Calculated properties

Compound & Symmetry & Case & Functional & Remark & Net p spin on the atom (in its PAW sphere) [electrons] \\
\hline
alpha-aluminum oxide & R-3c, rhombohedral & lanthanum-for-aluminum substitution paired with a fluorine-for-oxygen substitution (LaAl–FO), charge 0, spin 1/2, about C1 symmetry, nucleus: O with 4 Al at 1.86 to 1.98 Å, 1.9 Å from the atom with the most spin & HSE06 & this charge is never the stable one & 0.018 \\